{"formula": "TiN (100), bare", "case": "reaction RuO4 → RuO3* + O* at a full inhibitor layer of benzenethiol (bound by PhSH → C6H5S* + ½ H2; 2.8 per nm²), less one molecule per cell,, 1.78 nm² cell, gas at 10 Pa", "xc": "transition-state theory on rev-vdW-DF2//r²SCAN+rVV10", "remark": "not checked against measurements; from a constrained structure, not a true saddle; other bonds change too; the inhibitors move aside, over an unknown barrier; with estimated vibrations", "log10 of the reverse rate constant in s⁻¹ (250 °C)": 8.6}
{"formula": "hydroxylated monoclinic ZrO2(-111), with 4.5 bridging OH per nm²", "case": "reaction O-H* + MoCl5 → O-MoCl4* + HCl, 1.33 nm² cell, gas at 10 Pa", "xc": "transition-state theory on HSE06-D3(BJ)//r²SCAN+rVV10", "remark": "r2SCAN+rVV10 missed its lab check on sticking probabilities; a lower path may exist; with estimated vibrations", "log10 of the reverse rate constant in s⁻¹ (250 °C)": 0.2, "log10 of the reaction probability per collision (250 °C)": 0.0}
{"formula": "AlN(0001) with 3/4 ML NH2 and 1/4 ML NH3 on the top-layer Al atoms", "case": "reaction N-H* + MoCp2H2 → N-MoH2(C5H5)* + CpH (MoCp2H2 = bis(cyclopentadienyl)dihydridomolybdenum), 1.00 nm² cell, gas at 10 Pa", "xc": "transition-state theory on r²SCAN+rVV10", "remark": "this method missed its lab check on sticking probabilities; other bonds change too; the polar slab has an unscreened field", "log10 of the reverse rate constant in s⁻¹ (250 °C)": 6.5}
{"formula": "model native oxide of Cu: Cu2O(100), bridging OH coverage 5.6 per nm²", "case": "reaction C4H9S* + H2 → BuSH + H* at a full inhibitor layer of butanethiol (bound by BuSH + OH* → C4H9S* + H2O; 5.6 per nm²), 1.43 nm² cell, gas at 10 Pa", "xc": "transition-state theory on optB88-vdW//r²SCAN+rVV10", "remark": "r2SCAN+rVV10 missed its lab check on layers' densities and losses; a higher saddle may lie on the way", "log10 of the reverse rate constant in s⁻¹ (250 °C)": 7.5, "log10 of the reaction probability per collision (250 °C)": -19.2}
{"formula": "methylated a-SiO2 (SiOCH model) with 2.8 Si-CH3 and 1.4 OH per nm²", "case": "reaction O-H* + Ru(acac)3 → O-Ru(acac)2* + Hacac (Ru(acac)3 = tris(acetylacetonato)ruthenium) at a full inhibitor layer of (dimethylamino)trimethylsilane (bound by SiMe3(NMe2) + H* → SiC3H9* + C2H7N; 0.7 per nm²), 1.45 nm² cell, gas at 10 Pa", "xc": "transition-state theory on r²SCAN+rVV10", "remark": "not checked against measurements; an unconfirmed saddle; one patch of a glass that a learned potential made; the slab may have a lower form; with estimated vibrations", "log10 of the reverse rate constant in s⁻¹ (250 °C)": 12.4, "log10 of the reaction probability per collision (250 °C)": -17.1}
{"formula": "bare Ru(0001)", "case": "reaction Ru(EtCp)(dmpd) → C14H19Ru* + H* (by C-H scission; Ru(EtCp)(dmpd) = (2,4-dimethylpentadienyl)(ethylcyclopentadienyl)ruthenium) at a full inhibitor layer of butylphosphonic acid (bound by BuPO3H2 → PC4H10O3* + ½ H2; 5.7 per nm²), less one molecule per cell,, 1.57 nm² cell, gas at 10 Pa", "xc": "transition-state theory on rev-vdW-DF2//r²SCAN+rVV10", "remark": "not checked against measurements; a higher saddle may lie on the way; a product has no bond to the surface, and might desorb; an unconfirmed saddle; the reference layer relaxed to a lower form; with estimated vibrations", "log10 of the reverse rate constant in s⁻¹ (250 °C)": -7.5}
{"formula": "clean W(110)", "case": "reaction HfCp2Me2 → Hf(C5H5)2Me* + Me* (HfCp2Me2 = bis(cyclopentadienyl)dimethylhafnium) at a full inhibitor layer of 3-hexyne (bound by hexyne → C6H9* + ½ H2; 3.4 per nm²), 1.48 nm² cell, gas at 10 Pa", "xc": "transition-state theory on r²SCAN+rVV10", "remark": "not checked against measurements; a product has no bond to the surface, and might desorb; with estimated vibrations", "log10 of the reverse rate constant in s⁻¹ (250 °C)": -2.2}
{"formula": "amorphous HfO2 with 6.7 OH per nm²", "case": "reaction O-H* + Hf(MeCp)2Me(OMe) → O-Hf(MeCp)2Me* + MeOH (Hf(MeCp)2Me(OMe) = methoxo(methyl)bis(methylcyclopentadienyl)hafnium) at a full inhibitor layer of bis(dimethylamino)dimethylsilane (bound by SiMe2(NMe2)2 + H* → SiC4H12N* + C2H7N; 1.7 per nm²), less one molecule per cell,, 1.19 nm² cell, gas at 10 Pa", "xc": "transition-state theory on optB88-vdW//r²SCAN+rVV10", "remark": "not checked against measurements; a spectator ligand has slipped on or left its metal; one patch of a glass that a learned potential made; with estimated vibrations", "log10 of the reverse rate constant in s⁻¹ (250 °C)": 9.9}
{"formula": "amorphous Si3N4 with 4.3 NH2 and 4.3 NH per nm², carrying the product of Mo(C6H6)2 → Mo(C6H6)* + C6H6", "case": "reaction Mo(C6H6)* + H2 → MoH(C6H6·H)*, 1.16 nm² cell, gas at 10 Pa", "xc": "transition-state theory on HSE06-D3(BJ)//r²SCAN+rVV10", "remark": "not checked against measurements; a lower path may exist; its edge-sharing tetrahedra may be unusually reactive; its electronic state is in doubt; one patch of a glass that a learned potential made; the precursor's own reaction is doubtful; the slab has a lower form; with estimated vibrations", "log10 of the reverse rate constant in s⁻¹ (250 °C)": 7.3}
{"formula": "clean Pt(111)", "case": "reaction [C2H3O2]* + MoCl5 → Cl* + [C2H3O2]MoCl4* at a full inhibitor layer of acetic acid (bound by AcOH → C2H3O2* + ½ H2; 7.2 per nm²), 1.67 nm² cell, gas at 10 Pa", "xc": "transition-state theory on optB88-vdW//r²SCAN+rVV10", "remark": "not checked against measurements; a product has no bond to the surface, and might desorb; an unconfirmed saddle; each molecule is taken to wait as the bound ion; with estimated vibrations", "log10 of the reverse rate constant in s⁻¹ (400 °C)": -7.5}
{"formula": "amorphous WO3 with 4.1 OH per nm² (a model of tungsten's native oxide)", "case": "reaction O-H* + Ru(acac)2(CO)2 → O-Ru(acac)(CO)2* + Hacac (Ru(acac)2(CO)2 = bis(acetylacetonato)dicarbonylruthenium), 1.46 nm² cell, gas at 10 Pa", "xc": "transition-state theory on ωB97M-V//r²SCAN+rVV10", "remark": "r2SCAN+rVV10 missed its lab check on sticking probabilities; a higher saddle may lie on the way; one patch of a glass that a learned potential made; the saddle covers only part of the step", "log10 of the reverse rate constant in s⁻¹ (250 °C)": 7.7}
{"formula": "clean Cu(111)", "case": "reaction HfCl4 → HfCl3* + Cl* at a full inhibitor layer of 2,2,6,6-tetramethyl-3,5-heptanedione (enol) (bound by Hthd → C11H19O2* + ½ H2; 1.3 per nm²), 1.48 nm² cell, gas at 10 Pa", "xc": "transition-state theory on optB88-vdW//r²SCAN+rVV10", "remark": "not checked against measurements; an unconfirmed saddle; includes a rearrangement of the surface; the inhibitors move aside, over an unknown barrier; with estimated vibrations", "log10 of the reverse rate constant in s⁻¹ (250 °C)": 8.6, "log10 of the reaction probability per collision (250 °C)": 0.0}
{"formula": "disordered RuO2 layer on Ru(0001), with 3.8 OH per nm² (a model of ruthenium's native oxide)", "case": "reaction HfCl4 → HfCl3* + Cl*, 1.57 nm² cell, gas at 10 Pa", "xc": "transition-state theory on r²SCAN+rVV10", "remark": "this method missed its lab check on sticking probabilities; a structure isn't fully relaxed; from a constrained structure, not a true saddle; one patch of a glass that a learned potential made; with estimated vibrations", "log10 of the reverse rate constant in s⁻¹ (250 °C)": 7.1}
{"formula": "Si(100)-(2×1), with one H on each dimer atom, carrying the product of Si-H* + RuCpEt(CO)2 → Si-RuEt(CO)2* + CpH", "case": "reaction RuEt(CO)2* + H2 → RuH(CO)2* + C2H6 (with further changes of bonds), 1.18 nm² cell, gas at 10 Pa", "xc": "transition-state theory on r²SCAN+rVV10", "remark": "not checked against measurements; a lower path may exist; other bonds change too", "log10 of the reverse rate constant in s⁻¹ (250 °C)": 4.5}
{"formula": "non-crystalline Al2O3 with 7.2 surface OH groups per square nanometer", "case": "reaction MoCl5 → MoCl4* + Cl* at a full inhibitor layer of pivalic acid (bound by tBuCOOH + OH* → C5H9O2* + H2O; 3.6 per nm²), less one molecule per cell,, 1.11 nm² cell, gas at 10 Pa", "xc": "transition-state theory on optB88-vdW//r²SCAN+rVV10", "remark": "not checked against measurements; a surface atom is drawn up, over an unknown barrier; from a constrained structure, not a true saddle; in the adsorbed product the ligand only bridges to the surface; one patch of a glass that a learned potential made; other bonds change too; the constraint may raise the top; the slab has a lower form; with estimated vibrations", "log10 of the reverse rate constant in s⁻¹ (400 °C)": -2.9}
{"formula": "non-crystalline Ta2O5 with 4.7 surface OH groups per square nanometer", "case": "reaction O-H* + HfCpCl3 → O-Hf(C5H5)Cl2* + HCl (HfCpCl3 = trichloro(cyclopentadienyl)hafnium), 1.27 nm² cell, gas at 10 Pa", "xc": "transition-state theory on ωB97M-V//r²SCAN+rVV10", "remark": "r2SCAN+rVV10 missed its lab check on sticking probabilities; one patch of a glass that a learned potential made; other bonds change too; the slab has a lower form; with estimated vibrations", "log10 of the reverse rate constant in s⁻¹ (250 °C)": 9.4, "log10 of the reaction probability per collision (250 °C)": 0.0}
{"formula": "bare Mo(110)", "case": "reaction C4H10O3P* + H2O → BuPO3H2 + OH* at a full inhibitor layer of butylphosphonic acid (bound by BuPO3H2 → PC4H10O3* + ½ H2; 5.9 per nm²), 1.54 nm² cell, gas at 10 Pa", "xc": "transition-state theory on r²SCAN+rVV10", "remark": "this method missed its lab check on layers' densities and losses; a higher saddle may lie on the way", "log10 of the reverse rate constant in s⁻¹ (250 °C)": 12.5, "log10 of the reaction probability per collision (250 °C)": -9.9}